DFT results

According to r2SCAN, the (001) surface plane of CaSiP2 in P41212 (outermost layer 2 P, subsurface Ca, from the bulk band edges) has an ionisation energy of 5.3 eV. At the r2SCAN level, the (010) surface plane of CuGaSeS in Cc (outermost layer GaSeS, subsurface Cu, from the bulk band edges) shows an ionisation energy of 5.2 eV. According to HSE06, the (010) surface plane of BaSrMgAsP in Cmc21 (outermost layer Ba, subsurface As, from the bulk band edges) has an ionisation energy of 3.2 eV. At the r2SCAN level, the (11-1) surface plane of indium fluoride (InF2) in C2/c (outermost layer F, subsurface half a plane of In and F, from the bulk band edges) shows an ionisation energy of 5.6 eV. According to HSE06, the (01-12) surface plane of sodium strontium tantalum oxide (NaSr3TaO6) in R-3c (outermost layer half a plane of NaSr, subsurface O, from the bulk band edges) has an ionisation energy of 3.9 eV. According to HSE06, the (10-14) surface plane of magnesium nickel oxide (MgNiO3) in R-3 (outermost layer O, subsurface 2 O, from the bulk band edges) has an ionisation energy of 8.5 eV. At the r2SCAN+rVV10 level, the (11-1) surface plane of lithium tin selenide (Li2SnSe3) in Cc (outermost layer half a plane of Se, subsurface Sn, from the bulk band edges) shows an ionisation energy of 6.8 eV. According to r2SCAN, the (001) surface plane of ordered Mg0.75Zn0.25O in Pmmm (outermost layer half a plane of ZnO, subsurface MgO, from the bulk band edges) has an ionisation energy of 5.7 eV. At the HSE06 level, the (101) surface plane of Sr3Cu2Sc2O5S2 in I4/mmm (outermost layer half a plane of Sr, subsurface O, from the bulk band edges) shows an ionisation energy of 3.7 eV. At the r2SCAN level, the (331) surface of half-Heusler HfIrSb in F-43m (ending in Sb over Ir, from the bulk band edges) shows an ionisation energy of 4.6 eV. According to HSE06, the (11-3) surface plane of lanthanum zinc iridium oxide (La2ZnIrO6) in P21/c (outermost layer O, subsurface 3 O, from the bulk band edges) has an ionisation energy of 5.2 eV. According to HSE06, the (001) surface plane of SrCaSiO4 in P21/m (outermost layer Sr, subsurface O, from the bulk band edges) has an ionisation energy of 4.6 eV. At the r2SCAN+rVV10 level, the (010) surface plane of bismuth copper oxide (BiCuO2) in P21/m (outermost layer BiCuO2, subsurface BiCuO2, from the bulk band edges) shows an ionisation energy of 4.7 eV. At the r2SCAN level, the (1-12) surface plane of YSc3(BO3)4 in P-1 (outermost layer 3 O, subsurface O, from the bulk band edges) shows an ionisation energy of 7.3 eV. According to HSE06, the (102) surface plane of C7H6CuMo2N4O7 in P-1 (outermost layer O (out of OH), subsurface O, O, H (out of OH) and MoC3OH3, from the bulk band edges) has an ionisation energy of 7.6 eV. At the r2SCAN level, the (101) surface plane of barium strontium hafnium oxide (BaSrHf2O6) in I-42m (outermost layer half a plane of BaO, subsurface O, from the bulk band edges) shows an ionisation energy of 6.2 eV. According to r2SCAN, the (100) surface plane of body-centered cubic Ag3PO4 (outermost layer half a plane of Ag, subsurface 2 O, from the bulk band edges) has an ionisation energy of 5.9 eV. At the HSE06 level, the (001) surface of MgCoP4O12 in C2/c (ending in 2 O over O, from the bulk band edges) shows an ionisation energy of 9.3 eV. At the r2SCAN level, the (010) surface of HfZrO4 in P21/c (ending in 2 O over HfZr, from the bulk band edges) shows an ionisation energy of 7.8 eV. According to HSE06, the (0001) surface plane of ordered W0.5Mo0.5Se2 in P-6m2 (outermost layer Se, subsurface Mo, from the bulk band edges) has an ionisation energy of 5.3 eV. According to HSE06, the (010) surface plane of y-Y2Si2O7 (outermost layer half a plane of Y, subsurface 2 O, from the bulk band edges) has an ionisation energy of 5.5 eV. According to r2SCAN, the (311) surface plane of GaMo4Te4Se4 in F-43m (outermost layer TeSe, subsurface Ga, from the bulk band edges) has an ionisation energy of 5.2 eV. At the r2SCAN+U level, the (010) surface plane of potassium titanium fluoride (K2TiF5) in Pnma (outermost layer half a plane of K2F, subsurface F, from the bulk band edges) shows an ionisation energy of 3.2 eV. At the HSE06 level, the (211) surface plane of B2 SrS (outermost layer SrS, subsurface SrS, from the bulk band edges) shows an ionisation energy of 4.5 eV.